At the DFT-r2SCAN level, the (001) surface of Ir6Pd2B8Br3 (space group P-1) shows a surface energy γ of 0.02 J/m^2.

According to DFT-r2SCAN, Zr<sub>2</sub>VAl<sub>3</sub> (space group P6<sub>3</sub>/mmc, hexagonal) has an E<sub>f</sub> of -0.51 eV/atom.